{"formula": "amorphous InGaZnO4 with a low mass density of 5.53 g cm⁻³", "case": "O atom (bonded to 1 In, 1 Ga and 1 Zn; 2.13 Å from the defect) at interstitial H (charge +1; as a hydroxyl; nearest metals Ga at 2.4 Å, Ga at 2.6 Å, Zn at 2.6 Å, Zn at 2.9 Å and Ga at 3.0 Å)", "xc": "r²SCAN", "remark": "such values missed their lab check; a learned potential made the glass; the sign means little, as η is near 1", "C_Q(¹⁷O) [MHz]": 1.98, "asymmetry parameter η of the electric field gradient tensor": 0.96}